an orthorhombic TiCoSi(100) slab (Pnma) (slab thickness = 9.1 Å) was studied in LDA, where its density of states within about 0.2 eV of the Fermi level equals 0.819 states/eV per atom.